Computed values

| Crystal | Space group | System | Method | Remark | Result |
|---|---|---|---|---|---|
| Sc8Te | P-62m | - | r2SCAN+SOC | - | mean density of states in a window of roughly ±0.2 eV centred on EF 0.983 states/eV per atom |
| Sn₂ZnSr | P2₁/m, no. 11 | (110) slab, 9.8 Å thick film | r2SCAN+D3(BJ)-ATM | doubtful: the cells may differ in a second way, such as a distortion that only some of them made, so their differences needn't come from the stated change | mean density of states in a window of roughly ±0.2 eV centred on EF 0.334 states/eV per atom |
| TaHf₄N₄ | I4/m, no. 87 | (101) slab, 11.4 Å thick film | r2SCAN+SOC | - | mean density of states in a window of roughly ±0.2 eV centred on EF 0.462 states/eV per atom |
| Cu₂GeS₂Se | Imm2, no. 44 | - | PBEsol | - | mean density of states in a window of roughly ±0.2 eV centred on EF 0.064 states/eV per atom; G_VRH 33.52 GPa; isotropic Young's modulus in the Voigt–Reuss–Hill (VRH) scheme 88.38 GPa; Poisson's ratio (Voigt–Reuss–Hill average) 0.318; longitudinal wave speed cL in a polycrystal 5.011 km/s; polycrystalline transverse sound velocity 2.587 km/s |
| PtNbSi | Pnma, no. 62 | (110) slab, 4.9 Å thick film | EV93 | - | mean density of states in a window of roughly ±0.2 eV centred on EF 0.616 states/eV per atom |
| Au₂Nb | Cmcm, no. 63 | (001) slab, 9.6 Å thick film | HSE06 | doubtful: the cells may differ in a second way, such as a distortion that only some of them made, so their differences needn't come from the stated change | mean density of states in a window of roughly ±0.2 eV centred on EF 0.371 states/eV per atom |
| Fe5PtPdNi3 | Amm2 | - | r2SCAN | - | mean density of states in a window of roughly ±0.2 eV centred on EF 0.546 states/eV per atom; spin polarization near EF -52.33 %; highest spin magnetic moment among all atomic sites 3.031 Bohr magnetons |
| Ni₂TiHf₂ | Immm, no. 71 | (001) slab, 8.4 Å thick film | HSE06 | - | mean density of states in a window of roughly ±0.2 eV centred on EF 0.943 states/eV per atom |